VSbO4 [P21/m] was studied in the Bethe-Salpeter equation (on r2SCAN's bands), where its binding energy of the lowest singlet exciton by the Bethe-Salpeter equation equals 0.610 eV, its height of the first bright exciton above the lowest singlet equals 0.000 meV, its separation of the lowest singlet from the first that isn't dark equals 0.000 meV, its total oscillator strength of the first bright exciton equals 0.66 per nm³, its best-polarised oscillator strength of the first bright exciton equals 2.0 per nm³ and its height of the lowest singlet exciton above the lowest triplet equals 132.0 meV.
Within the Bethe-Salpeter equation (on r2SCAN's bands), Sr₃NiO₄ [Pnma] is found to have a binding energy of the lowest singlet exciton by the Bethe-Salpeter equation of 1.701 eV, a height of the first bright exciton above the lowest singlet of 1273 meV, a separation of the lowest singlet from the first that isn't dark of 1107 meV, a total oscillator strength of the first bright exciton of 0.12 per nm³, a best-polarised oscillator strength of the first bright exciton of 0.4 per nm³ and a height of the lowest singlet exciton above the lowest triplet of 746.3 meV.
KSbO₂ [Pbcm] (gap: G0W0) was studied in the Bethe-Salpeter equation (on r2SCAN's bands), where its binding energy of the lowest singlet exciton by the Bethe-Salpeter equation equals 1.006 eV, its height of the first bright exciton above the lowest singlet equals 0.000 meV, its separation of the lowest singlet from the first that isn't dark equals 0.000 meV, its total oscillator strength of the first bright exciton equals 1.62 per nm³, its best-polarised oscillator strength of the first bright exciton equals 4.9 per nm³ and its height of the lowest singlet exciton above the lowest triplet equals 342.5 meV.
Within the Bethe-Salpeter equation (on r2SCAN's bands), Ge(TeO₃)₂ [P2₁/c] is found to have a binding energy of the lowest singlet exciton by the Bethe-Salpeter equation of 0.888 eV, a height of the lowest singlet exciton above the lowest triplet of 540.1 meV, a best-polarised oscillator strength of the first bright exciton of 8.3 per nm³, a total oscillator strength of the first bright exciton of 2.75 per nm³, a separation of the lowest singlet from the first that isn't dark of 0.000 meV and a height of the first bright exciton above the lowest singlet of 0.000 meV.
Within the Bethe-Salpeter equation (on r2SCAN's bands), Hf2ON2 [P1] is found to have a binding energy of the lowest singlet exciton by the Bethe-Salpeter equation of 0.184 eV and a separation of the lowest singlet from the first that isn't dark of 0.000 meV.
Within the Bethe-Salpeter equation (on r2SCAN's bands), BaPb2F6 [P-62m] is found to have a binding energy of the lowest singlet exciton by the Bethe-Salpeter equation of 0.583 eV, a height of the first bright exciton above the lowest singlet of 0.000 meV, a separation of the lowest singlet from the first that isn't dark of 0.000 meV, a total oscillator strength of the first bright exciton of 1.92 per nm³ and a best-polarised oscillator strength of the first bright exciton of 5.8 per nm³.
Within the Bethe-Salpeter equation (on r2SCAN's bands), Sr₃In₂O₆ [I4/mmm] (gap: G0W0) is found to have a binding energy of the lowest singlet exciton by the Bethe-Salpeter equation of 0.292 eV, a separation of the first bright exciton from the lowest singlet of 0.000 meV, a separation of the lowest singlet from the first that isn't dark of 0.000 meV, a total oscillator strength of the first bright exciton of 0.30 per nm³, a best-polarised oscillator strength of the first bright exciton of 0.9 per nm³ and a height of the lowest singlet exciton above the lowest triplet of 45.3 meV.
Within the Bethe-Salpeter equation (on r2SCAN's bands), Sr₆CoAl₂Ta₃O₁₈ [Immm] is found to have a binding energy of the lowest singlet exciton by the Bethe-Salpeter equation of 1.844 eV and a height of the lowest singlet exciton above the lowest triplet of 702.9 meV.
Within the Bethe-Salpeter equation (on r2SCAN's bands), Bi₂O₂(SO₄) [C2/c] (gap: G0W0) is found to have a binding energy of the lowest singlet exciton by the Bethe-Salpeter equation of 0.307 eV, a height of the first bright exciton above the lowest singlet of 0.000 meV, a separation of the lowest singlet from the first that isn't dark of 0.000 meV, a total oscillator strength of the first bright exciton of 0.44 per nm³ and a best-polarised oscillator strength of the first bright exciton of 1.3 per nm³.
ScAlRhTa₃O₆F₁₂ [P1̄] was studied in the Bethe-Salpeter equation (on r2SCAN's bands), where its binding energy of the lowest singlet exciton by the Bethe-Salpeter equation equals 3.077 eV, its height of the lowest singlet exciton above the lowest triplet equals 616.0 meV and its separation of the lowest singlet from the first that isn't dark equals 3077 meV.
K₂LiCoH₆ [Pnnm] was studied in the Bethe-Salpeter equation (on r2SCAN's bands), where its binding energy of the lowest singlet exciton by the Bethe-Salpeter equation equals 2.427 eV, its height of the lowest singlet exciton above the lowest triplet equals 479.2 meV, its best-polarised oscillator strength of the first bright exciton equals 0.5 per nm³, its total oscillator strength of the first bright exciton equals 0.16 per nm³, its separation of the lowest singlet from the first that isn't dark equals 1736 meV and its height of the first bright exciton above the lowest singlet equals 1737 meV.
Ca4CoHf5Ti5TaO28 [P1] was studied in the Bethe-Salpeter equation (on r2SCAN's bands), where its binding energy of the lowest singlet exciton by the Bethe-Salpeter equation equals 1.728 eV, its height of the lowest singlet exciton above the lowest triplet equals 665.1 meV and its separation of the lowest singlet from the first that isn't dark equals 222 meV.
Within the Bethe-Salpeter equation (on r2SCAN's bands), Nd₂ScInO₆ [P31m] (gap: G0W0) is found to have a binding energy of the lowest singlet exciton by the Bethe-Salpeter equation of 0.441 eV, a height of the first bright exciton above the lowest singlet of 56 meV, a separation of the lowest singlet from the first that isn't dark of 47 meV and a height of the lowest singlet exciton above the lowest triplet of 287.4 meV.
Ca₄CoHf₆Ti₅O₂₇F [P1] was studied in the Bethe-Salpeter equation (on r2SCAN's bands), where its binding energy of the lowest singlet exciton by the Bethe-Salpeter equation equals 2.444 eV, its separation of the lowest singlet from the first that isn't dark equals 2387 meV and its height of the lowest singlet exciton above the lowest triplet equals 704.0 meV.
Within the Bethe-Salpeter equation (on r2SCAN's bands), K₂Au₃S₂I [R3̄m] is found to have a binding energy of the lowest singlet exciton by the Bethe-Salpeter equation of 0.196 eV, a height of the first bright exciton above the lowest singlet of 0.000 meV, a separation of the lowest singlet from the first that isn't dark of 0.000 meV, a total oscillator strength of the first bright exciton of 1.23 per nm³ and a best-polarised oscillator strength of the first bright exciton of 1.9 per nm³.
Sn(NH₃)ICl [P1] was studied in the Bethe-Salpeter equation (on r2SCAN's bands), where its binding energy of the lowest singlet exciton by the Bethe-Salpeter equation equals 0.634 eV, its height of the first bright exciton above the lowest singlet equals 0.000 meV, its separation of the lowest singlet from the first that isn't dark equals 0.000 meV, its total oscillator strength of the first bright exciton equals 5.67 per nm³, its best-polarised oscillator strength of the first bright exciton equals 17.0 per nm³ and its height of the lowest singlet exciton above the lowest triplet equals 580.1 meV.